Crystal; Symmetry; System; Theory; Remark; Result
InLa2; Pnma; (001) slab, t_film = 19.5 Å; HSE06; doubtful: it includes the strain energy of another functional's geometry; surface energy per unit area 0.92 J/m^2
CuC2N3; Cmcm; As substituting for Cu, 1 in 6; r2SCAN+D3(BJ); -; "a-axis lattice constant 3.324 Å; b lattice parameter 5.761 Å; length of lattice vector c 16.12 Å; average nearest-neighbor distance at the 2-coordinate dopant site 2.068 Å; ΔV/V (per-atom volumes) 1.249 %"
ordered VSe0.25S1.75; P3m1; -; r2SCAN+D3(BJ); -; "density of states within about 0.4 eV of the Fermi energy 0.576 states/eV per atom; electron spin polarization in an energy window around E_F 68.91 %; largest single-site spin moment (m_max) 1.218 μ_B"
Ca3PBrCl2; P4/mmm; -; r2SCAN; -; compression modulus 43 GPa